First-principles data

crystal & symmetry & functional & result \\
\hline
K₃NS₂O₆·H₂O & P1̄ & r2SCAN meta-GGA & S 3p orbital occupancy per atom 1.3; band center ε_3p − E_VBM of occupied S states -6.61 eV; O 2p orbital occupancy per atom 5.0; band center ε_2p − E_VBM of occupied O states -3.15 eV \\
ordered YSe₀.₇₅S₀.₂₅ & Cmmm & r2SCAN meta-GGA & Y 4d orbital occupancy per atom 2.2; Se 4p orbital occupancy per atom 4.6; normalized first moment of the occupied Se 4p projected density of states about E_F -5.11 eV; S 3p orbital occupancy per atom 4.5; normalized first moment of the occupied S 3p projected density of states about E_F -5.81 eV \\
filled skutterudite Fe₄P₁₂Pr & - & r2SCAN meta-GGA & Pr 5d orbital occupancy per atom 2.4; normalized first moment of the occupied Pr 5d projected density of states about E_F -4.32 eV; Fe 3d orbital occupancy per atom 7.1; normalized first moment of the occupied Fe 3d projected density of states about E_F -1.37 eV; P 3p orbital occupancy per atom 3.4; normalized first moment of the occupied P 3p projected density of states about E_F -3.91 eV \\
Co₂InNb & Fm3̄m & r2SCAN meta-GGA & In 5p orbital occupancy per atom 2.6; normalized first moment of the occupied In 5p projected density of states about E_F -3.33 eV \\
In₇Pt₂Y & I4/mmm & r2SCAN meta-GGA & Y 4d orbital occupancy per atom 2.4; normalized first moment of the occupied Y 4d projected density of states about E_F -2.35 eV; Pt 5d orbital occupancy per atom 9.0; normalized first moment of the occupied Pt 5d projected density of states about E_F -3.61 eV; In 5s orbital occupancy per atom 1.1; normalized first moment of the occupied In 5s projected density of states about E_F -5.86 eV \\
Ag₂Cl₂F₂Pd & Cmce & r2SCAN meta-GGA & F 2p orbital occupancy per atom 5.6; band center ε_2p − E_VBM of occupied F states -4.64 eV \\
RbAgI3 & Cmc21 & r2SCAN+rVV10 & Rb 4p orbital occupancy per atom 6.0; normalized first moment of the occupied Rb 4p projected density of states about E_F -10.98 eV; Ag 4d orbital occupancy per atom 9.9; normalized first moment of the occupied Ag 4d projected density of states about E_F -3.34 eV; I 5p orbital occupancy per atom 5.4; normalized first moment of the occupied I 5p projected density of states about E_F -2.31 eV \\
PdPt₂W & P4/mmm & r2SCAN meta-GGA & W 5d orbital occupancy per atom 4.8; normalized first moment of the occupied W 5d projected density of states about E_F -3.54 eV; Pd 4d orbital occupancy per atom 9.3; normalized first moment of the occupied Pd 4d projected density of states about E_F -2.56 eV; Pt 5d orbital occupancy per atom 8.9; normalized first moment of the occupied Pt 5d projected density of states about E_F -4.02 eV \\
Cu₂GeS₂Se₂Zn & Fmm2 & r2SCAN meta-GGA & Ge 4p orbital occupancy per atom 2.2; Se 4p orbital occupancy per atom 4.8; band center ε_4p − E_VBM of occupied Se states -3.84 eV; S 3p orbital occupancy per atom 4.8; band center ε_3p − E_VBM of occupied S states -4.45 eV \\
Ba2SrIn2O6 & I4/mmm & r2SCAN meta-GGA & Ba 5p orbital occupancy per atom 5.9; band center ε_5p − E_VBM of occupied Ba states -11.18 eV; In 5s orbital occupancy per atom 0.6; band center ε_5s − E_VBM of occupied In states -5.01 eV; In 5p orbital occupancy per atom 0.8; band center ε_5p − E_VBM of occupied In states -2.87 eV \\
Ir₃La₆Pd & P2₁/m & r2SCAN meta-GGA & La 5d orbital occupancy per atom 2.1; normalized first moment of the occupied La 5d projected density of states about E_F -2.31 eV; La 4f orbital occupancy per atom 0.2; normalized first moment of the occupied La 4f projected density of states about E_F -2.32 eV; Ir 5d orbital occupancy per atom 8.0; normalized first moment of the occupied Ir 5d projected density of states about E_F -2.72 eV \\
SrCuGa2Al & I-4m2 & r2SCAN meta-GGA & Cu 3d orbital occupancy per atom 9.7; normalized first moment of the occupied Cu 3d projected density of states about E_F -2.97 eV; Ga 4s orbital occupancy per atom 1.2; normalized first moment of the occupied Ga 4s projected density of states about E_F -6.58 eV; Ga 4p orbital occupancy per atom 2.7; normalized first moment of the occupied Ga 4p projected density of states about E_F -2.45 eV \\
RbCuFe2Cl8 & C2/m & r2SCAN+U+rVV10 & Rb 4p orbital occupancy per atom 6.0; band center ε_4p − E_VBM of occupied Rb states -10.29 eV; Cu 3d orbital occupancy per atom 9.7; band center ε_3d − E_VBM of occupied Cu states -0.95 eV; Fe 3d orbital occupancy per atom 5.9; band center ε_3d − E_VBM of occupied Fe states -6.61 eV \\
Be₂Ru₂Sc & P4/mbm & r2SCAN meta-GGA & Sc 3d orbital occupancy per atom 1.8; band center ε_3d − E_VBM of occupied Sc states -2.35 eV; Ru 4d orbital occupancy per atom 7.3; band center ε_4d − E_VBM of occupied Ru states -2.40 eV \\
C₃Cr₂N₆ & R3̄c & r2SCAN meta-GGA & Cr 3d orbital occupancy per atom 4.3; band center ε_3d − E_VBM of occupied Cr states -2.43 eV; C 2p orbital occupancy per atom 1.9; band center ε_2p − E_VBM of occupied C states -5.72 eV; N 2p orbital occupancy per atom 3.9; band center ε_2p − E_VBM of occupied N states -4.62 eV \\
Ga₂La₃Sn₃ & Cmcm & r2SCAN meta-GGA & La 5d orbital occupancy per atom 2.2; normalized first moment of the occupied La 5d projected density of states about E_F -2.06 eV; La 4f orbital occupancy per atom 0.1; normalized first moment of the occupied La 4f projected density of states about E_F -1.36 eV; Ga 4s orbital occupancy per atom 1.2; normalized first moment of the occupied Ga 4s projected density of states about E_F -5.80 eV \\
F₉Mn₂O₂ & C2/c & r2SCAN+U+rVV10 & Mn 3d orbital occupancy per atom 4.6; band center ε_3d − E_VBM of occupied Mn states -3.54 eV; O 2p orbital occupancy per atom 3.3; band center ε_2p − E_VBM of occupied O states -6.75 eV; F 2p orbital occupancy per atom 5.5; band center ε_2p − E_VBM of occupied F states -2.19 eV \\
Mn₂NbO₈Zr & Cmmm & r2SCAN+U & Mn 3d orbital occupancy per atom 4.8; normalized first moment of the occupied Mn 3d projected density of states about E_F -4.72 eV; Zr 4d orbital occupancy per atom 1.7; normalized first moment of the occupied Zr 4d projected density of states about E_F -4.78 eV; Nb 4d orbital occupancy per atom 2.5; normalized first moment of the occupied Nb 4d projected density of states about E_F -5.18 eV \\
CaFS₂Sb & P4/nmm & r2SCAN+rVV10 & F 2p orbital occupancy per atom 5.8; band center ε_2p − E_VBM of occupied F states -5.89 eV \\
AlF₆HgTl & Imma & r2SCAN meta-GGA & Tl 6s orbital occupancy per atom 1.9; band center ε_6s − E_VBM of occupied Tl states -1.29 eV; Tl 6p orbital occupancy per atom 0.3; band center ε_6p − E_VBM of occupied Tl states -2.75 eV; Hg 5d orbital occupancy per atom 9.9; band center ε_5d − E_VBM of occupied Hg states -3.92 eV \\
Pd₆TaTe & P4/mmm & r2SCAN meta-GGA & Ta 5d orbital occupancy per atom 3.6; normalized first moment of the occupied Ta 5d projected density of states about E_F -3.61 eV; Pd 4d orbital occupancy per atom 9.3; normalized first moment of the occupied Pd 4d projected density of states about E_F -3.15 eV; Te 5s orbital occupancy per atom 1.8; normalized first moment of the occupied Te 5s projected density of states about E_F -12.16 eV \\
Ag₂Pd₃Zn & Cmmm & r2SCAN meta-GGA & Pd 4d orbital occupancy per atom 9.6; normalized first moment of the occupied Pd 4d projected density of states about E_F -2.37 eV; Ag 4d orbital occupancy per atom 9.8; normalized first moment of the occupied Ag 4d projected density of states about E_F -4.30 eV; Zn 3d orbital occupancy per atom 10; normalized first moment of the occupied Zn 3d projected density of states about E_F -7.03 eV \\
CuSbTe & Pnma & r2SCAN+rVV10 & Te 5s orbital occupancy per atom 1.8; normalized first moment of the occupied Te 5s projected density of states about E_F -12.18 eV; Te 5p orbital occupancy per atom 4.5; normalized first moment of the occupied Te 5p projected density of states about E_F -3.75 eV \\
Ag₂AlGaLa & P4/nmm & r2SCAN meta-GGA & La 5d orbital occupancy per atom 2.1; normalized first moment of the occupied La 5d projected density of states about E_F -1.98 eV; La 4f orbital occupancy per atom 0.1; normalized first moment of the occupied La 4f projected density of states about E_F -1.58 eV; Ag 4d orbital occupancy per atom 9.7; normalized first moment of the occupied Ag 4d projected density of states about E_F -5.37 eV \\
Ca₂Ge₂RhRu & P4̄m2 & r2SCAN meta-GGA & Ru 4d orbital occupancy per atom 7.6; normalized first moment of the occupied Ru 4d projected density of states about E_F -2.41 eV; Rh 4d orbital occupancy per atom 8.5; normalized first moment of the occupied Rh 4d projected density of states about E_F -2.95 eV; Ge 4s orbital occupancy per atom 1.5; normalized first moment of the occupied Ge 4s projected density of states about E_F -9.19 eV \\
Ge₂HoRh & Immm & r2SCAN meta-GGA & Ho 5d orbital occupancy per atom 2.1; normalized first moment of the occupied Ho 5d projected density of states about E_F -2.80 eV; Rh 4d orbital occupancy per atom 8.4; normalized first moment of the occupied Rh 4d projected density of states about E_F -2.99 eV; Ge 4s orbital occupancy per atom 1.4; normalized first moment of the occupied Ge 4s projected density of states about E_F -8.93 eV \\
DyGaZn & P6₃/mmc & r2SCAN meta-GGA & Ga 4p orbital occupancy per atom 2.9; normalized first moment of the occupied Ga 4p projected density of states about E_F -2.18 eV \\
Cs₂I₆NaSm & Fm3̄m & r2SCAN+rVV10 & Cs 5p orbital occupancy per atom 6.0; band center ε_5p − E_VBM of occupied Cs states -7.51 eV; Sm 5d orbital occupancy per atom 1.9; I 5p orbital occupancy per atom 5.5; band center ε_5p − E_VBM of occupied I states -1.17 eV \\
NiPZr₂ & P2₁/m & r2SCAN meta-GGA & Zr 4d orbital occupancy per atom 3.1; normalized first moment of the occupied Zr 4d projected density of states about E_F -2.14 eV; Ni 3d orbital occupancy per atom 8.8; normalized first moment of the occupied Ni 3d projected density of states about E_F -2.38 eV; P 3p orbital occupancy per atom 3.8; normalized first moment of the occupied P 3p projected density of states about E_F -4.29 eV \\
FeNi₃Rh & Cmcm & r2SCAN meta-GGA & Fe 3d orbital occupancy per atom 6.5; normalized first moment of the occupied Fe 3d projected density of states about E_F -3.39 eV; Ni 3d orbital occupancy per atom 8.8; normalized first moment of the occupied Ni 3d projected density of states about E_F -2.28 eV; Rh 4d orbital occupancy per atom 8.4; normalized first moment of the occupied Rh 4d projected density of states about E_F -3.07 eV \\
C₃₄H₂₂N₂S₆ & P1̄ & r2SCAN+rVV10 & S 3p orbital occupancy per atom 4.0; band center ε_3p − E_VBM of occupied S states -2.91 eV \\
BaMnS₄Sn & Fdd2 & r2SCAN+rVV10 & Sn 5p orbital occupancy per atom 2.0; S 3p orbital occupancy per atom 5.0; band center ε_3p − E_VBM of occupied S states -2.24 eV \\